Simulation summary

compound; symmetry; case; theory; remark; result
β-Si3N4(0001) surface with 6.0 NH2/nm² and 6.0 NH/nm²; -; "reaction Al-N-H* + TaCl5 → Al-N-TaCl4* + HCl (next cycle's ligand exchange; following N-H* + AlMe3 → N-AlMe2* + CH4 and then N-AlMe2* + NH3 → N-AlMe(NH2)* + CH4 and then N-AlMe(NH2)* + NH3 → N-Al(NH2)2* + CH4; the grafted Al is bonded to one N and two NH2 of the surface), cell area 1.50 nm²"; r2SCAN+rVV10; not checked against measurements; "reaction energy (from the separated reactants to the separated products) -1.30 eV; reaction energy (from the separated reactants to the separated products, at the best site found) -1.53 eV; reaction energy (from the separated reactants to the adsorbed products, before desorption) -1.72 eV; desorption energy of the gaseous product 0.43 eV"
N2H4 on the hydroxylated (001) facet of monoclinic-phase HfO2 bearing 7.6 bridging OH nm⁻²; -; molecular adsorption, coverage 0.95 nm⁻²; r2SCAN+rVV10; not checked against measurements; adsorption energy (negative if bound) -1.49 eV
amorphous In-Ga-Zn oxide (In:Ga:Zn = 2:1:3); -; "O atom (bonded to 2 In and 1 Ga; 3.26 Å from the defect) at an O vacancy (charge 0; the missing O was bonded to 2 In, 1 Ga and 1 Zn; nearest metals In at 1.7 Å, Zn at 1.9 Å, Ga at 2.1 Å, In at 2.7 Å and Zn at 3.7 Å)"; DFT (r2SCAN); "such values missed their lab check; a learned potential made the glass"; "quadrupole coupling C_Q of ¹⁷O 5.50 MHz; field-gradient asymmetry η 0.39"
MgZn7Se8; F-43m; Li on Zn's site, an ordered alloy, on the 4b site with 4 Se neighbours at a mean 2.47 Å, in the growth that favours it most, with chemical potentials relative to the elements of -2.13 eV for Li and -1.67 eV for Zn; r2SCAN with HSE06 band edges; not checked against measurements; "formation energy with Fermi level at valence band top (charge +1) 1.23 eV; formation energy with Fermi level at valence band top (charge -1) 1.28 eV; formation energy with Fermi level in mid gap 0.04 eV"
reaction Ir(hfac)(CO)2* → Ir(hfac)(CO)* + CO* on Ir(111) precovered with 5.6 NH per nm²; -; 1.61 nm² cell, hfac: hexafluoroacetylacetonate; rev-vdW-DF2; "the layer has a lower arrangement that the search missed; the barrier may be too high, as the path starts above the reactants' lowest state; counts from the reactant's rearranged layer; the top may be too high, as its layer is in a higher form than the reactant's; the search may have missed a lower arrangement of the layer"; "Ir-C distance in the transition state (breaking bond) 2.79 Å; magnitude of the transition state's imaginary frequency (rigid slab) 201 cm-1; net Bader charge on the adsorbate in the transition state -0.69 e; zero-point correction to the forward barrier -0.03 eV"
porous low-k organosilicate glass (SiCOH) with two methyl groups per three Si atoms (simulated as Si27C18O45H54); -; reaction Si-CH3 + CH3OH → Si-OCH3 + CH4 of one molecule with one Si-CH3 bond, for one representative 1.84 Å Si–C bond, attacked Si coordinated by 3 O and 1 C, leaving C by 3 H and 1 Si, at 111°, 111° and 111° to the breaking bond; r2SCAN on r2SCAN+rVV10 geometries; "the same calculation in r2SCAN+rVV10 missed its lab check on reaction energies; the glass is a bond-switching model"; reaction energy (from the free gas and the empty glass, with the by-product removed to the gas, negative if favourable) -1.17 eV
dehydrogenation of the ethyl ligand, Ru(C2H5)Cp(CO)2* → Ru(C2H4)Cp(CO)2* + H*, on Ru(0001) bearing 3.1 C2H5 per nm²; -; supercell area of 1.59 nm²; RPBE//rev-vdW-DF2; "the barrier may be too high, as the path starts above the reactants' lowest state; any barrier to entering the layer is left out"; energy of the transition state relative to the gas-phase reactant 1.58 eV
the gas-phase ligand exchange Sb(N(CH3)2)3 + Al(CH3)3 → Sb(N(CH3)2)2(CH3) + Al(N(CH3)2)(CH3)2; -; -; transition-state theory with Eckart tunneling on PW6B95-D3(BJ)//ωB97X-D3(BJ); "not checked against measurements; overstated, as the saddle lies below the reactants"; "log10 of the rate constant in cm³ molecule⁻¹ s⁻¹ (100 °C, high-pressure limit) -14.0; log10 of the rate constant in cm³ molecule⁻¹ s⁻¹ (200 °C, high-pressure limit) -14.4; log10 of the rate constant in cm³ molecule⁻¹ s⁻¹ (300 °C, high-pressure limit) -14.6; log10 of the rate constant in cm³ molecule⁻¹ s⁻¹ (400 °C, high-pressure limit) -14.7"
cleavage of the Si–O bond by HF in water for the Si(OH)F2-OSiH3 cluster model of SiO2; -; no extra explicit H2O, [etchant] = 1 M, associative mechanism; r2SCAN-D4/SMD//B3LYP-D4; this method missed its lab check; "Gibbs energy of the reactant complex relative to the separated reactants (25 °C) 6.6 kJ/mol; Gibbs energy of the first transition state relative to the separated reactants (Si-F forms and H transfer, 25 °C) 85.9 kJ/mol; Gibbs energy of the first intermediate relative to the separated reactants (adduct, 25 °C) -1.7 kJ/mol; Gibbs energy of the second transition state relative to the separated reactants (H transfer, 25 °C) 81.1 kJ/mol; Gibbs energy of the second intermediate relative to the separated reactants (adduct, 25 °C) 15.6 kJ/mol; Gibbs energy of the product complex relative to the separated reactants (25 °C) -5.1 kJ/mol"
Br_Mo defect 1.2 Å beneath the Si-terminated hexagonal MoSi2(10-11) surface; -; Br moves off-site on relaxation; RPBE on rescaled rev-vdW-DF2 geometries; "the same calculation in rev-vdW-DF2 missed its lab check on pure metals; metastable, as the impurity lies lower away from the site; reference state: a host atom moved far off its site"; segregation energy (from the like site 4.6 Å deep, negative if this site is favored) -4.95 eV
bare wurtzite ZnO(10-10); -; ordered monolayer of the sulfonic acid C10H5F17O3S (R-SO3H → RSO3* + H*, R = 1H,1H,2H,2H-perfluorodecyl, H* on a surface anion), surface density 1.99 molecules per nm², 1 in each cell; BEEF-vdW on rev-vdW-DF2 geometries; "this kind of calculation missed its lab check; such changes were mostly too negative"; change in work function on coating (the step in the vacuum level, with no band bending) 0.88 eV
the aqueous conversion of [As(C2H4NO2)(OH)3]⁻ (seesaw, singlet, ligand bound by 1 amine N) to [AsO(C2H4NO2)(OH)]⁻ (trigonal pyramidal, singlet, ligand bound by 1 amine N); -; "balanced by liquid water; ligand, in any protonation state: glycinate"; LC-ωPBE-D3(BJ)/SMD//B3LYP-D4 with no outer waters; not checked against measurements; standard Gibbs energy change at 25 °C 7.3 kJ/mol